Calculated properties

* CS2 (Pa-3): PET-OMat-S+D3(BJ) (machine-learned potential) bulk elastic modulus 6 GPa
* GeC (P6_3/mmc), ε_[0001] = -1.2%, uniaxial: GFN1-xTB (tight binding) (remark: doubtful: it relaxed to a cell whose proportions differ from the given one's by over 8%; without LO-TO splitting) highest Γ-point phonon frequency 808 cm^-1
* Zn4Hg3CdSe8 (P3m1): HSE06 hybrid DFT formation energy -0.6 eV atom⁻¹
* TiMnF6 (P-1), under biaxial strain of -1% in the (010) plane: r2SCAN meta-GGA maximum local spin moment 4.383 Bohr magnetons, ΔE vs. the undeformed cell 0.454 meV/atom, mean biaxial stress (tension positive) -0.550 GPa
* AlGa7Te3Se5 (P3m1), under biaxial strain of -0.75% in the (0001) plane: r2SCAN+D3(BJ) perpendicular strain ε⊥ along the (0001) normal 0.529 %
* Pb2HgS2Te (I-4m2): PET-OMat-S (machine-learned potential) formation energy -0.2 eV atom⁻¹
* Hf5Ti3Mo6 (Pm): r2SCAN meta-GGA unit-cell edge length a 7.405 Å, b lattice parameter 4.537 Å, cell parameter along the c axis 7.935 Å, volumetric mass density 10.74 g/cm3, average distance from each atom to its closest neighbor 2.765 Å, lattice angle β of the conventional cell 110.9 deg
* ZnLi2GeS4 (Fmm2): BEEF-vdW (remark: doubtful: it includes the strain energy of another functional's geometry) ΔE vs. I-4 order 13.57 meV/atom
* TiZrK2O6 (Cm), ε_[100] = +1.6%, uniaxial: GW (G0W0@r2SCAN) computed Eg^dir 4.614 eV
* TaCs3SeTe3 (R3m): HSE06 hybrid DFT computed Eg^dir 2.374 eV
* Bi2LaLi2Na (P-3m1): DFT (PBEsol) formation energy -0.7 eV atom⁻¹
* Ni7Pt (P-6m2), (0001) in-plane biaxial strain of +2.4%, no out-of-plane cell relaxation: HSE06 hybrid DFT (remark: doubtful: the cells may be in different spin or electronic states, so their differences needn't come from the stated change) net spin moment 0.8 μB per atom
* Cd5BeS6 (P3m1): HSE06 hybrid DFT volumetric mass density 4.450 g/cm3, average distance from each atom to its closest neighbor 2.439 Å, unit-cell edge length a 4.046 Å, cell parameter along the c axis 20.09 Å, average distance from the S site to the atoms in its nearest-neighbour shell 2.489 Å
* Cu3AgO4 (Pmmm): HSE06 hybrid DFT computed VBM–CBM gap 0.0 eV
* GaYSiGe (P4/mmm): rMGGAC computed VBM–CBM gap 0.0 eV
* Ni2Co3Pd2 (R3m): SevenNet-0 (machine-learned potential) stiffness matrix element C44 43.48 GPa, VRH Poisson's ratio 0.376, longitudinal sound velocity vl (polycrystalline) 5.602 km/s, transverse elastic wave velocity in the polycrystal 2.497 km/s, elastic-constant Debye temperature TD 361.4 K
* AuGaSe2 (R-3m): rev-vdW-DF2 V/N 25 Å^3/atom
* AuBa2LiAs2 (P-6m2): PET-OMAD-S (machine-learned potential) bulk elastic modulus 46 GPa
* AlB2NSb2 (P3m1): HSE06 hybrid DFT (remark: without LO-TO splitting) highest Γ-point phonon frequency 862 cm^-1
* Al2PtCo (P2_1): HSE06 hybrid DFT net spin moment 0.3 μB per atom
* Cu6Ni (R-3m): PET-OMat-S (machine-learned potential) (remark: without LO-TO splitting) highest Γ-point phonon frequency 239 cm^-1
* Y2TiMoCSi2 (Cm): r2SCAN meta-GGA N(E) within ~0.2 eV of EF 0.558 states/eV per atom
* Nb5Se4 (I4/m), under biaxial strain of +2% in the (110) plane: r2SCAN meta-GGA V/N 19 Å^3/atom
* Lu2O2Cl5 (Cmmm): LDA+U V/N 23 Å^3/atom
* Na4BaAs2 (R-3m): r2SCAN meta-GGA hole effective mass (harmonic mean over directions) 0.695 m_0
* CaSiF6 (R-3), -1% uniaxial strain along [0001]: r2SCAN meta-GGA (remark: doubtful: it relaxed to a cell whose proportions differ from the given one's by over 8%) absorption edge at α = 10 μm⁻¹ 9.928 eV, reflectance at 589 nm 2.444 %, RI at 589 nm 1.371, optical constant k at λ = 589 nm 0.000, RI at 193 nm 1.430, optical constant k at λ = 193 nm 0.000
* MnTaMoIr (P-43m): PET-OMat-S (machine-learned potential) transverse elastic wave velocity in the polycrystal 2.628 km/s, elastic-constant Debye temperature TD 351.8 K
* NbCo2Cu (I4/mmm): DFT (PBEsol) N(E) within ~0.2 eV of EF 0.799 states/eV per atom, Fermi-surface average of vF 3.038 10⁵ m/s, G_Hill 76.66 GPa, VRH Young's modulus 207.2 GPa, stiffness matrix element C11 315.1 GPa, stiffness matrix element C12 157.8 GPa
* Co3Ni3Cu2 (Pmn21), +1.5% shear strain between [010] and [100]: MACE-MPA-0 (machine-learned potential) ΔE vs. the undeformed cell 0.513 meV/atom, σ_shear 0.982 GPa
* TaZr2Hf3N6 (P3m1): WC N(E) within ~0.4 eV of EF 0.284 states/eV per atom
* Fe5Ge2 (Ibam), +1% biaxial strain in the (001) plane: DFT (PBEsol) N(E) within ~0.4 eV of EF 0.880 states/eV per atom, spin polarization near EF -18.69 %, maximum local spin moment 2.353 Bohr magnetons, ΔE vs. the undeformed cell 1.668 meV/atom, mean biaxial stress (tension positive) 2.027 GPa
* AuNi3Hf4 (Pm): DFT (PBEsol) V/N 17 Å^3/atom